Task: estimate the r²SCAN result for rhombohedral CmIrH6 (R-3m, no. 166).
Answer: electric field gradient (EFG) Vzz at hydrogen nuclei 1.22 ×10²¹ V/m², η of the EFG at H 0.26, magnitude of e²qQ/h at the H site 0.084 MHz and position of the highest-frequency peak in the hydrogen NQR spectrum 0.069 MHz

Task: estimate the r2SCAN + spin-orbit coupling result for monoclinic calcium zinc oxide (Ca5ZnO6) (C2/m, no. 12).
Answer: energy separation of the spin-split valence bands 0.00 meV, k-linear spin-splitting coefficient of the valence band 0.00 eV Å, SOC-induced conduction-band spin splitting 0.00 meV and CB spin-splitting coefficient α 0.00 eV Å

Task: estimate the r²SCAN result for cubic intermetallic VRhIrZn (F-43m, no. 216).
Answer: V/N 13.5 A^3/atom

Q: What does r²SCAN give for tetragonal intermetallic ScTi2Zn3 (P4/mmm, no. 123)?
A: The N(EF) is 0.42 per eV per atom.

Task: estimate the r2SCAN+rVV10 result for orthorhombic cesium phosphide (CsP) (P212121, no. 19).
Answer: m*_DOS (electrons) 0.86 m0, conduction-band effective DOS at 300 K 2e+19 per cm³, E_CB2 − E_CB1 0.22 eV, effective mass (holes) 0.88 m0, hole density-of-states effective mass 1.2 m0 and NV (300 K) 3.1e+19 per cm³

Q: What does r2SCAN+rVV10 give for monoclinic C13H10FNO4S (Pc, no. 7)?
A: The magnitude of e²qQ/h at the S site is 2.41 MHz, the position of the highest-frequency peak in the sulfur NQR spectrum is 1.26 MHz, the electric field gradient (EFG) Vzz at fluorine nuclei is 27.4 ×10²¹ V/m² and the η of the EFG at F is 0.24.

Task: estimate the r²SCAN result for monoclinic scandium hafnium zirconium nitride (Sc2Hf3ZrN6) (C2/m, no. 12).
Answer: average volume of scandium atoms by Bader partitioning 8.9 Å3, average volume of hafnium atoms by Bader partitioning 10.9 Å3, average volume of zirconium atoms by Bader partitioning 11.6 Å3 and average volume of nitrogen atoms by Bader partitioning 12.8 Å3

Task: estimate the r2SCAN+rVV10 result for monoclinic barium yttrium selenide (Ba5YSe6) (C2/m, no. 12).
Answer: average volume of barium atoms by Bader partitioning 28.4 Å3, average volume of yttrium atoms by Bader partitioning 16.8 Å3 and average volume of selenium atoms by Bader partitioning 40.2 Å3

Task: estimate the r2SCAN+rVV10 result for La5Te4S (I4/mmm).
Answer: formation enthalpy -1.92 eV/atom

Task: estimate the r2SCAN shifted to the HSE06 gap result for orthorhombic barium niobium tungsten nitride (Ba2NbWN5) (Cmc21, no. 36).
Answer: absorption threshold for vertical transitions at α = 1 μm⁻¹ 3.05 eV, calculated blueshift of the absorption onset from the bandgap 0.24 eV, absorption threshold for vertical transitions at α = 10 μm⁻¹ 3.50 eV, direct absorption coefficient at 589 nm 0.00 per μm and ideal solar cell efficiency η (thickness L = 0.5 μm, direct absorption) 3.7 %

Task: estimate the r²SCAN result for orthorhombic barium silver copper oxide (Ba4AgCuO6) (Cmcm, no. 63).
Answer: G 37.3 GPa, modulus of elasticity in tension 97.2 GPa, Poisson's ratio 0.30, calculated density 6.40 g/cm^3, bulk modulus B 80.2 GPa and Ranganathan–Ostoja-Starzewski anisotropy index 0.16

Q: What does r²SCAN give for cubic radium lanthanum ruthenium oxide (Ra2LaRuO6) (Fm-3m, no. 225)?
A: The modulus of the Ru atomic spin moment with SO coupling is 1.60 μ_B.

Task: estimate the r²SCAN result for Mg2Al7 (P-31m).
Answer: real dielectric function ε1(633 nm) -44 and imaginary relative permittivity (2nk) at 633 nm 24

Task: estimate the HSE result for orthorhombic Rb4IBr3 (Cmmm, no. 65).
Answer: calculated bandgap energy 5.02 eV

Task: estimate the r²SCAN result for orthorhombic lutetium yttrium oxide (Lu5Y3O12) (I212121, no. 24).
Answer: m*_DOS (electrons) 0.49 m0, conduction-band effective DOS at 300 K 8.5e+18 per cm³, E_CB2 − E_CB1 0.62 eV, effective mass (holes) 4.4 m0, hole density-of-states effective mass 7.1 m0 and NV (300 K) 4.7e+20 per cm³

Task: estimate the r2SCAN+rVV10 result for monoclinic C2H4N5NaO6 (C2/c, no. 15).
Answer: calculated bandgap energy 3.25 eV

Q: What does r²SCAN give for MgAl2Si6O16 (P1)?
A: The calculated direct gap Eg^dir is 5.23 eV.

Task: estimate the r2SCAN + spin-orbit coupling result for monoclinic C19H16ClRh (C2, no. 5).
Answer: r2SCAN gap with SOC 2.11 eV

Task: estimate the r2SCAN+U result for orthorhombic potassium neptunium fluoride (K5NpF9) (Cmc21, no. 36).
Answer: opposite-spin valence band edge below the VBM 1.69 eV and opposite-spin conduction band edge above the CBM 0.72 eV

Q: What does r²SCAN give for cubic gold chromium sulfide (AuCr4S8) (F-43m, no. 216)?
A: The free-carrier plasma energy without interband screening is 2.13 eV, the lowest plasmon frequency is 20.45 eV, the αs (opaque sample) is 65 %, the visible transmittance T_vis at a film thickness of 10 nm is 55 % and the absorptive part ε2 of the interband dielectric function averaged from 800 to 2500 nm is 15.

Task: estimate the r2SCAN+U+rVV10 result for Cr3O8 (C2/m).
Answer: average net Bader charge per Cr atom 2.20 e and average net Bader charge per O atom -0.83 e

Task: estimate the r2SCAN+rVV10 result for monoclinic mercury cadmium bromide (HgCdBr3) (C2/m, no. 12).
Answer: E above hull 30 meV atom⁻¹, E_coh 2.10 eV/atom, calculated density 6.29 g/cm^3 and formation energy per atom including spin-orbit coupling -0.788 eV/atom

Task: estimate the r²SCAN result for cubic manganese carbide (Mn23C6) (Fm-3m, no. 225).
Answer: N(EF) 0.38 per eV per atom

Task: estimate the r2SCAN+rVV10 result for monoclinic CrSeS (P21/m, no. 11).
Answer: unscreened plasma frequency 3.05 eV, root-mean-square Fermi velocity 3.64 ×10⁵ m/s, bulk resistivity × electron mean free path 20.6 ×10⁻¹⁶ Ω m², smallest principal plasma frequency 2.63 eV, maximum Drude plasma frequency 3.67 eV and resistivity scaling figure of merit ρλ for the best axis 14.5 ×10⁻¹⁶ Ω m²